Crystal, Functional, Valence band offset Ev(film) − Ev(substrate) [eV], Conduction band offset Ec(film) − Ec(substrate) [eV]
P3121 Se(10-10) on Pm-3m BaSnO3(100), r2SCAN+rVV10 with HSE06 band edges, 1.05, 0.0437
F-43m BeTe(110) on P21/m TiS3(001), r2SCAN+rVV10 with HSE06 band edges, 0.355, 1.65